Crystal & Space group & Method & Remark & Enthalpy of mixing ΔH_mix from the Cmmm end members BaSrHf2O6 and BaSrTi2O6 [meV per atom] \\
\hline
BaHfO6SrTi & Pmmm & RPBE & doubtful: it includes the strain energy of another functional's geometry & 12.09 \\